Calculated properties

Calculations on the (100) face of calcium triphosphide (CaP3) (No. 12) (7.9 Å thick film) with HSE06 hybrid DFT yield a calculated minimum direct energy gap of 0.445 eV. With MACE-MPA-0 (machine-learned potential), we obtain for ZrSn3O8 (No. 71) a mean atomic volume of 12.8 Å³ per atom. With r2SCAN meta-GGA, we obtain for substitutional selenium on the arsenic site (Se(As)) (site 3 of 3) in GaAl5As4Sb2 (No. 3) (25% Se doping) a length of lattice vector a of 5.838 Å, a lattice parameter b of 5.925 Å, a unit-cell parameter c of 9.182 Å, an average distance from the dopant site to its 4 nearest neighbors of 2.548 Å and a change in average atomic volume of 0.863 %. With r2SCAN meta-GGA, we obtain for a neutral phosphorus monovacancy (V(P)) in Sr2CuP2O8 (No. 12) (26-atom supercell, referenced to the pure elements) (remark: not the ground state) a formation energy of 12.45 eV. With r2SCAN meta-GGA, we obtain for a (001) film of Ti4Nb2Mo (about 12 Å thick ({11-20} on the underlying hexagonal axes), with Cr for the outermost Nb) a density of states within about 0.2 eV of the Fermi energy of 1.341 states/eV per atom. With HSEsol, we obtain for a neutral neptunium monovacancy (V(Np)) in neptunium nitride (NpN) (No. 225) (simulation box of 32 atoms) a largest single-site spin moment (m_max) of 2.848 Bohr magnetons. With r2SCAN meta-GGA, we obtain for RhPt3Zn4 (P4/mmm) a density of states within about 0.4 eV of the Fermi energy of 0.237 states/eV per atom. Calculations on the (001) surface of LiTiSi2O6 (C2/c) (7.4 Å film) with HSE12 yield an EA of 3.82 eV. Calculations on substitutional antimony on the tin site (Sb(Sn)) (site 1 of 4) in Au3CuSn4 (No. 164) (substituted fraction x = 1/24) with r2SCAN meta-GGA yield a density of states within about 0.4 eV of the Fermi energy of 0.344 states/eV per atom. Calculations on a neutral tin self-interstitial (Sn(i)) in Ag2CuSnS4 (No. 82) (32-atom supercell, referenced to the pure elements) with MACE-MPA-0 (machine-learned potential) yield a formation energy of 0.14 eV. With HSE06 hybrid DFT, we obtain for ZrNb2WN4 (No. 156) a density of states within about 0.4 eV of the Fermi energy of 0.252 states/eV per atom. With DFT (PBEsol), we obtain for the (101) face of EuRu2As2 (No. 139) (11.6 Å thick film) a density of states within about 0.2 eV of the Fermi energy of 1.195 states/eV per atom, a spin polarization near EF of 43.54 % and a largest single-site spin moment (m_max) of 6.759 Bohr magnetons. Calculations on YRuO4 (No. 14) with r2SCAN meta-GGA yield an E_form of -2.23 eV/atom. With DFT-LDA, we obtain for a neutral scandium self-interstitial (Sc(i)) in Sc3IrO7 (No. 20) (44-atom supercell, referenced to the pure elements) (remark: not the ground state; doubtful: it includes the strain energy of another functional's geometry) a formation energy of -6.73 eV. With PET-MAD-S 1.6+D3(BJ) (machine-learned potential), we obtain for substitutional indium on the mercury site (In(Hg)) in HgAt2 (No. 137) (substituted fraction x = 1/8) a substitutional energy of -0.35 eV. With vdW-DF-cx, we obtain for substitutional bismuth on the germanium site (Bi(Ge)) in SrSnGeO5 (No. 15) (substituted fraction x = 1/4) (remark: doubtful) a calculated widest band gap in the vicinity of the Fermi level of 0.953 eV. Calculations on a neutral barium monovacancy (V(Ba)) in BaCoS2O8 (No. 148) (simulation box of 48 atoms) with r2SCAN meta-GGA yield an average nearest-neighbor outward relaxation at the defect site of 0.090 Å and a largest displacement of a host atom of 0.135 Å. Calculations on a neutral Zr vacancy (12-fold site) in Zr3Ni2Si4 (C2/m) (27-atom cell, from the pure elements) with PET-MAD-S 1.6 (machine-learned potential) yield a formation energy of 3.77 eV. Calculations on the (110) face of Y2SiS (No. 141) (9.9 Å thick film) with HSE06 hybrid DFT yield a density of states within about 0.2 eV of the Fermi energy of 0.310 states/eV per atom. Calculations on a neutral nickel monovacancy (V(Ni)) in Ca3Ni4Sn4 (No. 217) (simulation box of 33 atoms) with vdW-DF-C09 yield a density of states within about 0.4 eV of the Fermi energy of 0.634 states/eV per atom. Calculations on substitutional ruthenium on the germanium site (Ru(Ge)) in argutite (germanium dioxide) (substituted fraction x = 1/8) with r2SCAN meta-GGA (remark: doubtful: two programs disagree under PBEsol) yield a largest single-site spin moment (m_max) of 1.245 Bohr magnetons. Calculations on a neutral cadmium monovacancy (V(Cd)) (site 2 of 2) in AgCd2GaS2Se2 (No. 6) (32-atom supercell, referenced to the pure elements) with DFT (PBEsol) yield a formation energy of 1.90 eV. With DFT (PBEsol), we obtain for a neutral cobalt monovacancy (V(Co)) in CrCo3 (No. 194) (simulation box of 24 atoms) (remark: doubtful) a density of states within about 0.4 eV of the Fermi energy of 1.127 states/eV per atom, a spin polarization near EF of -14.71 %, a total spin magnetic moment of the cell of 4.119 Bohr magnetons and a largest single-site spin moment (m_max) of 0.847 Bohr magnetons. With DFT-LDA, we obtain for Ni2PdAu3Zn6 (No. 107) a density of states within about 0.4 eV of the Fermi energy of 0.368 states/eV per atom. With r2SCAN+D3(BJ), we obtain for a neutral selenium monovacancy (V(Se)) (site 2 of 7) in HfZr4Se7Te3 (No. 156) (simulation box of 45 atoms) a density of states within about 0.4 eV of the Fermi energy of 0.314 states/eV per atom. With MS1, we obtain for the (101) face of VSn2 (No. 140) (10.3 Å thick film) (remark: doubtful: it includes the strain energy of another functional's geometry) a surface formation energy of 1.11 J m⁻². Calculations on substitutional cobalt on the indium site (Co(In)) in pyrochlore-type indium disilicate (substituted fraction x = 1/8) with HSE06 hybrid DFT yield a calculated gap between the highest occupied and lowest unoccupied levels of 1.672 eV, a total spin magnetic moment of the cell of 4 Bohr magnetons and a largest single-site spin moment (m_max) of 3.104 Bohr magnetons. Calculations on HfIrNi (No. 11) with r2SCAN meta-GGA yield a length of lattice vector a of 4.186 Å, a lattice parameter b of 4.989 Å, a unit-cell parameter c of 4.942 Å, a crystal density of 15.25 g/cm³, a mean nearest-neighbour distance of 2.593 Å and an average nearest-neighbor distance around Hf (CN = 15) of 3.000 Å. Calculations on the (110) surface of HfNb2Mo8 (C2/m) (9.3 Å film) with rev-vdW-DF2 (remark: doubtful: it includes the strain energy of another functional's geometry) yield a surface formation energy of 3.35 J m⁻². Calculations on the (0001) surface of Pd3Cu (P63/mmc) (11.1 Å film) with r2SCAN meta-GGA yield a density of states within about 0.2 eV of the Fermi energy of 1.198 states/eV per atom. With r2SCAN meta-GGA, we obtain for an isolated sheet of Mn2Ga2Se5 (remark: not the ground state) a density of states within about 0.4 eV of the Fermi energy of 0.083 states/eV per atom, a spin polarization near EF of 63.29 % and a largest single-site spin moment (m_max) of 4.536 Bohr magnetons. Calculations on substitutional aluminum on the tin site (Al(Sn)) in fluorite-type PtSn2 (substituted fraction x = 1/16) with rev-vdW-DF2 yield a density of states within about 0.4 eV of the Fermi energy of 0.339 states/eV per atom.